Simulation summary

We ran PBEsol ΔSCF on r2SCAN+rVV10 geometries on a C atom (in C2H6N; bonded to 3 H and N; one of 2 alike) of the adsorbed product of the step Hf(NMe2)4 → Hf(NMe2)3* + NMe2* on pristine Ru(0001) (coverage 0.99 per nm²) (remark: its lab check passed, but had no case like this; the product may have lower forms) and found that its E$_B$(C 1s) (E$_F$ = 0, calibrated to one experimental line) is 285.20 eV.
When Ir$_\text{Hf}$ in monoclinic HfO$_2$ (P2$_1$/c) is calculated with r2SCAN with HSE06 band edges (remark: spin-orbit coupling matters here, and is left out; less sure for a partly filled d or f shell; the host's gap may be too narrow), the (-/3-) charge transition level above the VBM is 4.24 eV and the (-/3-) charge transition level below the CBM is 1.44 eV.
When the C$_\text{O}$–V$_\text{O}$ complex in beta-Ga$_2$O$_3$ (charge +2, on the O site with 4 Ga at 1.87 to 2.08 Å and the O site with 3 Ga at 1.84 to 1.94 Å, atom: C with 1 O at 1.57 Å and 3 Ga at 1.94 to 2.00 Å, part of the defect) is calculated with r2SCAN ΔSCF (remark: such values missed their lab check), the initial-state contribution to the C 1s core-level shift relative to interstitial C in charge state +4 is -6.32 eV.
We ran rev-vdW-DF2 on CH$_3$CH(ads) → CH$_3$C(ads) + H(ads) on NiAl(110) with mixed Al/Ni termination (remark: this method missed its lab check) and found that its reaction barrier measured from the adsorbed reactant is 0.34 eV.
We ran PBEsol ΔSCF on HSE06 geometries on a Ge atom (bonded to 3 Si at 2.42 to 2.69 Å and 1 Ge at 2.48 Å; 2.0 Å from the defect's centre; 6.2 Å into the Si0.75Ge0.25 from the interface) at a Si vacancy (charge -1; spin moment 1 μB; 4.5 Å into the Si0.75Ge0.25 from the interface) in a stack of SiO2 on Si0.75Ge0.25(110) strained to Si (remark: atoms' shifts narrowly missed their lab check; one small model of the interface) and found that its initial-state component of the Ge 2p binding-energy shift, referenced to the average peak position inside the pristine Si$_{0.75}$Ge$_{0.25}$ is -0.12 eV and its total Ge 2p BE shift minus its initial-state part (ref. mean line inside defect-free Si$_{0.75}$Ge$_{0.25}$) is -0.16 eV.
When the Ti$_5$Si$_3$(0001) slab with one F atom substituted at the Ti site 1.1 Å below its Si/Ti-terminated surface (F relaxes off the site) is calculated with rev-vdW-DF2 (remark: this method missed its lab check on pure metals; a whole plane shifted sideways, so it may depend on the slab's size; metastable, as the impurity lies over 1 eV lower away from the site), the incorporation energy of F in place of Ti (F supplied by gaseous HF minus ½ H$_2$, displaced atom going to crystalline Ti) is 1.25 eV and the energy change on moving the impurity to this site from an equivalent site 3.8 Å below the surface is -2.16 eV.
When a Zn atom (bonded to 4 O; 2.64 Å from the defect) at interstitial H (charge +1; as a hydroxyl; nearest metals Zn at 2.4 Å, Zn at 2.5 Å, Zn at 2.6 Å, In at 2.8 Å and In at 3.6 Å) in amorphous In-Ga-Zn oxide (In:Ga:Zn = 4:2:3) is calculated with LAK on r2SCAN geometries (remark: such values missed their lab check; a learned potential made the glass; includes a lasting rearrangement of the glass), the ⁶⁷Zn NQCC (C_Q) is 18.6 MHz.
When the Sn$_\text{Si}$–C$_\text{i}$ complex in Si-I (in its lowest form at each charge) is calculated with r2SCAN meta-GGA, the (0/-) charge transition level above the VBM is 0.74 eV, the pressure coefficient of the (0/-1) charge transition level with respect to the valence band edge is -8 meV/GPa and the pressure coefficient of the (0/-1) transition level relative to the conduction band, as depth below the CBM is -10 meV/GPa.
We ran one-shot HSE06 on r2SCAN+rVV10 orbitals and geometries on a free-standing (001) film of 2 cation layers cut from polar orthorhombic (Pca21) ZrO2 (polar axis c, in-plane lattice relaxed, with areas as cut, bare, faces named by its polarization as cut) (remark: not checked against measurements; the film left that phase as it relaxed, and what it became depends on the search) and found that its surface excess energy per unit area relative to the parent crystal, averaged over both sides is 0.607 J m-2 and its energy with respect to the bulk monoclinic (P21/c) phase is 568.2 meV per cation.
When Te substituting for Si at the (0001) single Shockley-type stacking fault, (4,2) in Zhdanov notation, in hexagonal SiC (P6$_3$mc) (6H polytype, Zhdanov numbers counted towards the Si face, charge 0) is calculated with HSE06 on r2SCAN geometries (remark: not checked against measurements), the ΔE$_{seg}$ (site adjacent to the fault plane, nearest position, negative = segregation favored) is -0.151 eV and the segregation energy at the lowest-energy site near the fault (negative = bound) is -0.184 eV.
When SiCl2CH2CHCH2 adsorbed on Si-terminated MnP-type RhSi(011) (axes b < a < c) is calculated with rev-vdW-DF2 (remark: some starts fell apart, so it may be short-lived), the net QTAIM charge on the adsorbate is -0.66 e, the work function change upon adsorption at one adsorbate per 1.58 nm² is -0.21 eV and the upper end of the adsorbate's harmonic vibrational spectrum is 3055 1/cm.
When L12 ZrRh3 (Pm-3m) is calculated with TASK (remark: not checked against measurements), the combined area of the spin-up and spin-down Fermi surfaces is 42.2 Å⁻², the average carrier speed at the Fermi level is 5.85 ×10⁵ m/s and the N(E$_F$) is 0.791 states/(eV atom).
When the etch step *NbF3 + *F → NbF4(g) (the Nb is an adatom, and takes F from the terrace) on Nb(110) with a terrace F coverage of 7.3 nm⁻² (1.23 nm² cell) is calculated with RPBE//r2SCAN+rVV10 (remark: not checked against measurements; the open-shell product is less sure), the overall reaction energy to the desorbed products is 1.55 eV, the desorption energy (E$_{des}$) of the gas-phase product is 1.61 eV and the ΔE$_{des}$ of the volatile product from its most stable adsorbed configuration located is 1.93 eV.
We ran HSE06 hybrid DFT on wurtzite AlN with Er on 33.3% of the cation sites (stress-free, one quasi-random Al32Er16N48 cell) (remark: this method missed its lab check; 4f levels left out) and found that its theoretical band-gap energy (counting any defect levels) is 4.00 eV.
When the reaction Li(NMe3)* + F* → Li vacancy + LiF(NMe3)(g) at a top Li atom (originally bonded to 5 F) on LiF surface with (100) orientation (1.18 nm² cell) is calculated with rev-vdW-DF2//r2SCAN+rVV10 (remark: not checked against measurements), the energy cost of releasing the etch product from the surface into the gas phase is 3.44 eV.
We ran HSE06 on r2SCAN geometries on an In atom (neighbours O at 2.11, 2.12, 2.17, 2.20 and 2.26 Å; nearest metal In at 3.10 Å; 5.67 Å from the defect) at an O vacancy (charge +1; the missing O was bonded to 3 In; nearest metals In at 1.9 Å, In at 2.2 Å, In at 2.9 Å, Zn at 3.1 Å and Zn at 3.2 Å) in indium zinc oxide (amorphous, 1 In per 5 Zn) (remark: not checked against measurements; a learned potential made the glass; it may ionize in a larger cell; this method's Ga and In couplings were 30 to 70% too small in two measured radicals; the isotropic part lacks core polarization; this form is never the stable one in HSE06) and found that its isotropic hyperfine parameter a for In-115 is 21.9 MHz, its A$_{min}$(¹¹⁵In) (hyperfine principal value of smallest magnitude) is 21.8 MHz, its principal value of A(¹¹⁵In) with the second-largest magnitude is 21.8 MHz and its principal hyperfine parameter A$_{ii}$ of ¹¹⁵In (largest in magnitude) is 22.1 MHz.
We ran optB88-vdW//r2SCAN+rVV10 on the reaction EtSH → SH* + C2H5* (EtSH = ethanethiol) on bare Cu(111) (0.88 nm² cell) (remark: r2SCAN+rVV10 missed its lab check on barriers) and found that its activation barrier relative to the adsorbed state is 1.10 eV and its transition-state energy referenced to the reactants at infinite separation is 0.32 eV.
We ran r2SCAN-D4//ωB97X-D3(BJ) on gaseous 1,3-C4F6 (name: hexafluoro-1,3-butadiene) (remark: not checked against measurements) and found that its VDE of the anion is 1.83 eV.
We ran binary-encounter-Bethe (BEB) theory on Hartree-Fock orbitals with an ωB97M-V threshold on gaseous MoBr3 (name: molybdenum tribromide) (remark: not checked against measurements; Hartree-Fock's electronic state may differ from DFT's) and found that its 70 eV total electron ionisation (EI) cross-section is 15.7 Å², its 100 eV total electron ionisation (EI) cross-section is 14.9 Å², its 200 eV total electron ionisation (EI) cross-section is 11.4 Å², its 500 eV total electron ionisation (EI) cross-section is 6.50 Å² and its 1000 eV total electron ionisation (EI) cross-section is 3.89 Å².
We ran ωB97M-V/SMD//B3LYP-D4 with no outer waters on [BiF(H$_2$O)$_7$]²⁺(aq) (dodecahedral, singlet) and found that its WBI(Bi–F) is 0.47, its smallest Wiberg bond order among the Bi–OH2 bonds is 0.14 and its Bi–H₂O Wiberg bond order (highest value) is 0.23.
When an O atom (neighbours Ga at 1.82 Å (which has 4 O), Zn at 1.93 Å (4 O), Zn at 1.97 Å (4 O); 3.84 Å from the defect) at an O vacancy holding one H (charge -1; as H on metal; the missing O was bonded to 2 In and 1 Ga; nearest metals Ga at 1.8 Å, In at 2.2 Å, In at 2.4 Å, Ga at 3.4 Å and Zn at 3.5 Å) in amorphous indium gallium zinc oxide with an atomic ratio of In:Ga:Zn = 3:1:2 is calculated with r2SCAN meta-GGA (remark: not checked against measurements; a learned potential made the glass; it may ionize in a larger cell; metals trap two of the electrons, and in HSE06 such forms are almost never as stable as charge +1; without the cell's charged background, about 0.2 eV higher per unit of positive charge; with the core hole its sign may differ), the O 1s XPS binding energy shift (initial-state approximation) referenced to the mean of all O sites in the defect-free film is -0.08 eV and the O 1s BE shift (initial state only, same atom, defective minus pristine) is -1.04 eV.
When the gas-phase dissociative electron attachment e⁻ + B(NHMe)3 → B(NHMe)2 + NHMe⁻ is calculated with B2GP-PLYP-D3(BJ)//ωB97X-D3(BJ) (remark: not checked against measurements), the 0 K thermochemical limit for the reaction is 4.64 eV.
We ran r2SCAN ΔSCF on r2SCAN+rVV10 geometries on a C atom (in C6H16NSi; bonded to H, N and 2 C; one of 2 alike) of reacted SiH3(NiPr2) (split into C6H16NSi (on Co and Si) and H (on Co and Si)) on clean CoSi$_2$(111) with the surface stacking sequence Si/Co/Si (coverage 0.91 per nm²) (remark: its lab check passed, but had no case like this; other products may be lower) and found that its E$_B$(C 1s) (E$_F$ = 0, calibrated to one experimental line) is 285.39 eV.
We ran r2SCAN meta-GGA on a Zn atom (bonded to 4 O; 2.40 Å from the defect) at interstitial H (charge -1; as a hydroxyl; nearest metals Zn at 2.4 Å, Zn at 2.6 Å, In at 2.7 Å, In at 2.7 Å and Zn at 2.8 Å) in amorphous indium gallium zinc oxide with an atomic ratio of In:Ga:Zn = 2:1:3 (remark: not checked against measurements; a learned potential made the glass; it may ionize in a larger cell; metals trap two of the electrons, and in HSE06 such forms are almost never as stable as charge +1; includes a lasting rearrangement of the glass; without the cell's charged background, about 0.2 eV higher per unit of positive charge; with the core hole its sign may differ) and found that its Zn 1s XPS binding energy shift (initial-state approximation) referenced to the mean of all Zn sites in the defect-free film is 0.08 eV and its Zn 1s BE shift (initial state only, same atom, defective minus pristine) is 0.17 eV.
We ran HSE06 on r2SCAN geometries on an In atom (bonded to 5 O; 3.19 Å from the defect) at an O vacancy (charge +2; the missing O was bonded to 4 In; nearest metals In at 2.3 Å, In at 2.3 Å, In at 2.5 Å, In at 3.0 Å and In at 3.2 Å) in amorphous In-Ga oxide (In:Ga = 3:1) (remark: such values missed their lab check, which had only other elements; a learned potential made the glass; includes a lasting rearrangement of the glass; the sign means little, as η is near 1) and found that its C_Q(¹¹⁵In) is 210 MHz.
When aqueous complex formation ([Ce(C$_2$H$_4$NO$_2$)(H$_2$O)$_7$]^2+ + C$_2$H$_4$NO$_2$^- = [Ce(C$_2$H$_4$NO$_2$)$_2$(H$_2$O)$_5$]^+ + 2 H$_2$O) (ligand, in any protonation state: glycinate) is calculated with PBE0-D3(BJ)/SMD//B3LYP-D4 with 12 explicit outer waters (remark: the same calculation in ωB97M-V/SMD missed its lab check; the method's mean absolute error on like measurements is 2.2 log units), the log10 of the association constant at 25 °C is 3.8.
When the gas-phase reaction Al(dmap)(CH3)2 → Al(CH3NCH2CH(CH3)O)(CH3)2 + CH3 (dmap: 1-dimethylamino-2-propoxide) is calculated with a collision-limit estimate on ωB97M(2)//PBE0-D3(BJ) with Lindemann falloff (remark: not checked against measurements), the log10 of the upper limit to the rate constant in s⁻¹ at 300 °C in 100 Pa of N$_2$ is -10.9.
We ran transition-state theory on optB88-vdW//r2SCAN+rVV10 on the reaction O-H* + Mo(NtBu)2(NMe2)2 → O-Mo(NtBu)(NHtBu)(NMe2)2* (Mo(NtBu)2(NMe2)2 = bis(tert-butylimido)bis(dimethylamido)molybdenum) on amorphous Al$_2$O$_3$ with 7.2 OH/nm² (2.22 nm² cell, gas at 10 Pa) (remark: r2SCAN+rVV10 missed its lab check on sticking probabilities; a lower path may exist; a proton moves first, over the path's highest saddle; includes a surface proton's move; one patch of a glass that a learned potential made; the product can fall back, so it assumes a further step that takes 1 s; the product is barely a minimum; the slab has a lower form) and found that its log₁₀ of the net reaction rate per surface site (s⁻¹) at 150 °C, side reactions ignored is -0.4, its log₁₀ of the net reaction rate per surface site (s⁻¹) at 250 °C, side reactions ignored is -4.2, its log₁₀ of the net reaction rate per surface site (s⁻¹) at 350 °C, side reactions ignored is -6.8 and its log₁₀ of the net reaction rate per surface site (s⁻¹) at 450 °C, side reactions ignored is -8.7.
We ran HSE06 hybrid DFT on wurtzite Zn$_{0.67}$Mg$_{0.33}$O alloyed with Be at 8.33% of the cation sites (stress-free, one quasi-random Zn28Mg16Be4O48 cell) (remark: not checked against measurements) and found that its piezoelectrically stiffened longitudinal sound velocity along the c axis is 7.04 km/s.
When Mo(CO)2(NO)* → Mo(CO)2* + NO* on Mo(110) is calculated with r2SCAN+rVV10//rev-vdW-DF2 (remark: this method puts whole depositions too far uphill), the energy of reaction with all species adsorbed separately is 0.01 eV.
We ran RPBE on rescaled rev-vdW-DF2 geometries on the Al-terminated RuAl(100) surface with one Al atom at 5.8 Å depth replaced by Cl (remark: the same calculation in rev-vdW-DF2 missed its lab check on pure metals) and found that its incorporation energy of Cl in place of Al (Cl supplied by gaseous HCl minus ½ H$_2$, displaced atom going to crystalline Al) is 5.43 eV.
When Al-substituted m-phase Hf$_{0.5}$Zr$_{0.5}$O$_2$ (P21/c) with an Al cation fraction of 6.25% and a compensating O-vacancy fraction of 1.56% (clamped to the polar phase's (111) plane at +3% biaxial strain, in its own lowest orientation, one quasi-random Hf15Zr15Al2O63 cell) is calculated with r2SCAN+rVV10, the ECN of Al is 4.8, the mean bond distance of Al to its bonded neighbours is 1.906 Å, the ECN of Hf is 6.6, the mean bond distance of Hf to its bonded neighbours is 2.123 Å, the ECN of Zr is 6.6 and the mean bond distance of Zr to its bonded neighbours is 2.134 Å.